{"formula": "zirconium disulphide (ZrS₂)", "sg": "Pca2₁, No. 29", "xc": "r²SCAN", "me* [m₀]": 1.03}
{"formula": "Sc5Al2InN8", "sg": "Cmm2", "xc": "GGA-PBEsol", "remark": "doubtful", "me* [m₀]": 0.45}
{"formula": "ordered Sc₀.₆Ga₀.₄N", "sg": "I4/mmm, No. 139", "xc": "r²SCAN", "me* [m₀]": 0.30}
{"formula": "MgZnSc₃AlO₈", "sg": "R3m, No. 160", "xc": "GGA-PBEsol", "me* [m₀]": 0.41}